| compound | system | method | remark | result |
|---|---|---|---|---|
| aqueous cleavage of the Si-F bond of SiF3-F by HO2⁻ (keeping its O-O bond) | 3 extra explicit H2O, [etchant] = 1 M, associative pathway | DLPNO-CCSD(T)/CBS//B3LYP-D4 plus ωB97M-V/SMD solvation | this method missed its lab check | Gibbs energy of the reactant complex relative to the separated reactants (25 °C) 19.8 kJ/mol; Gibbs energy of the first intermediate relative to the separated reactants (adduct, 25 °C) -75.2 kJ/mol; Gibbs energy of the second transition state relative to the separated reactants (Si-O forms, 25 °C) -58.5 kJ/mol; Gibbs energy of the second intermediate relative to the separated reactants (adduct, 25 °C) -71.9 kJ/mol; Gibbs energy of the third transition state relative to the separated reactants (3 H transfers, 25 °C) -35.7 kJ/mol; Gibbs energy of the third intermediate relative to the separated reactants (adduct, 25 °C) -69.8 kJ/mol |
| gaseous BaF | name: barium monofluoride | binary-encounter-Bethe (BEB) theory on Hartree-Fock orbitals with an ωB97M-V threshold | not checked against measurements; too low, as an outer core shell is left out | total electron-impact ionization cross section at 8 eV 3.73 Å²; total electron-impact ionization cross section at 10 eV 4.90 Å²; total electron-impact ionization cross section at 12 eV 5.55 Å²; total electron-impact ionization cross section at 15 eV 6.12 Å²; total electron-impact ionization cross section at 20 eV 6.75 Å²; total electron-impact ionization cross section at 30 eV 7.04 Å² |
| ZrCp(NMe2)3 adsorbed on a free monolayer of MoS2 | undissociated, 0.72 molecules/nm² | HSE06-D3//r²SCAN+rVV10 | not checked against measurements | adsorption energy (negative if bound) -1.08 eV |
| O interstitial in amorphous Ga-Zn-O (Ga:Zn = 5:1) | at a site where it rests at charge 0 as a peroxide ion, with O bonded to Ga at 1.90 Å, and O bonded to Ga at 1.92 Å, Ga at 2.01 Å | HSE06 (relaxed in HSE06) | a learned potential made the glass; not checked against measurements, and a related check on crystals missed; one site in one model | effective correlation energy U -0.72 eV |
| gaseous Nb(NMe2)4 | name: tetrakis(dimethylamido)niobium | binary-encounter-Bethe (BEB) theory on Hartree-Fock orbitals with an ωB97M-V threshold | not checked against measurements; Hartree-Fock's electronic state may differ from DFT's | total electron-impact ionization cross section at 50 eV 35.7 Å²; total electron-impact ionization cross section at 70 eV 37.7 Å²; total electron-impact ionization cross section at 100 eV 36.7 Å²; total electron-impact ionization cross section at 200 eV 29.1 Å²; total electron-impact ionization cross section at 500 eV 17.1 Å²; total electron-impact ionization cross section at 1000 eV 10.4 Å² |
| a free-standing (110) film of 6 cation layers cut from tetragonal (P42/nmc) ZrO2 | indexed on a 3.6 × 3.6 × 5.2 Å cell, with 2 × (O replaced by 2 F) on each face per 26 Å² cell | r²SCAN+rVV10 | not checked against measurements | energy of the crystal that it was cut from relative to the bulk monoclinic (P21/c) phase 60.9 meV per cation |
| amorphous InGaZnO4 with a low mass density of 5.24 g cm⁻³ | In atom (bonded to 4 O; 3.96 Å from the defect) at an O vacancy holding one H (charge -1; as H on metal; the missing O was bonded to 2 Ga and 1 Zn; nearest metals Zn at 1.5 Å, Ga at 1.7 Å, Ga at 2.1 Å, In at 3.3 Å and In at 3.8 Å) | LAK on r²SCAN geometries | such values missed their lab check, which had only other elements; a learned potential made the glass; metals trap two of the electrons, and in HSE06 such forms are almost never as stable as charge +1 | quadrupole coupling C_Q of ¹¹⁵In 347 MHz |
| OH-terminated amorphous Ta2O5 (4.7 groups/nm²) after MoCl5 chemisorption to give MoCl4* and Cl* (optimized product with one O lost from the surface to Mo) | reaction MoOCl4* + H2 → MoHOCl3* + HCl, 1.27 nm² slab cell, gas phase at 10 Pa | transition-state theory on HSE06-D3(BJ)//r²SCAN+rVV10 | not checked against measurements; one patch of a glass that a learned potential made; the precursor's own reaction is doubtful; the reference surface relaxed to a lower form; the slab has a lower form | Arrhenius activation energy of the reaction from the adsorbed state (250 °C) 1.19 eV; log10 of the rate constant of the reaction from the adsorbed state in s⁻¹ (250 °C) -1.4; log10 of the reverse rate constant in s⁻¹ (250 °C) 8.6; Arrhenius activation energy of desorption of the gaseous product (250 °C) 0.39 eV; log10 of the rate constant of desorption of the gaseous product in s⁻¹ (250 °C) 11.4; log10 of the reaction probability per collision (250 °C) -13.6 |
| cubic diamond (carbon) | substitutional Cd (Cd_C), ground-state configuration in each charge state | HSE06 | - | relaxation volume (charge -1, Fermi level at the valence band top) 15.3 Å³; relaxation volume (charge -1, Fermi level at the conduction band bottom) 14.5 Å³; slope of the formation energy with tensile biaxial strain in the (001) plane (charge -1, Fermi level at the valence band top) -792 meV/%; slope of the formation energy with tensile strain under uniaxial stress along [110] (charge -1, Fermi level at the valence band top, minimum over orientations) -436 meV/%; slope of the formation energy with tensile strain under uniaxial stress along [110] (charge -1, Fermi level at the valence band top, maximum over orientations) -349 meV/% |
| the aqueous cleavage of the Si-Cl bond of SiCl3-Cl by HF2⁻ | 3 further explicit waters, etchant at 1 mol/L, associative path | r²SCAN-D4/SMD//B3LYP-D4 | this method missed its lab check | Gibbs energy of the reactant complex relative to the separated reactants (25 °C) 33.6 kJ/mol; Gibbs energy of the first transition state relative to the separated reactants (Si-F forms, 25 °C) 45.3 kJ/mol; Gibbs energy of the intermediate relative to the separated reactants (adduct, 25 °C) -24.5 kJ/mol; Gibbs energy of the second transition state relative to the separated reactants (Si-Cl breaks, 25 °C) -11.0 kJ/mol; Gibbs energy of the product complex relative to the separated reactants (25 °C) -87.2 kJ/mol |
| Si(100)-(2×1), with one H on each dimer atom | etch step (*Si)2(*SiH)Si(NH2) + HF(g) → (*Si)2SiF(NH2) + *SiH2 (HF breaking the Si-Si dimer bond), 1.18 nm² cell | r²SCAN+rVV10 | - | Si-F distance at the transition state (a bond that the reaction forms) 2.11 Å; Si-H distance at the transition state (a bond that the reaction forms) 1.83 Å; F-H distance at the transition state (a bond that the reaction breaks) 1.14 Å; Si-Si distance at the transition state (a bond that the reaction breaks) 3.06 Å; lower bound on the transition state's imaginary frequency 779 cm-1 |
| two-atom system of uncharged Be and Tc in free space | lowest electronic state found, head-on collision, vs. center-of-mass energy | scalar-relativistic r²SCAN | not checked against measurements; r2SCAN's free Tc atom has a configuration that isn't the lowest in CCSD(T) | distance of closest approach (at 1 eV) 1.533 Å; distance of closest approach (at 3 eV) 1.422 Å; distance of closest approach (at 10 eV) 1.217 Å; distance of closest approach (at 30 eV) 0.998 Å; distance of closest approach (at 100 eV) 0.757 Å |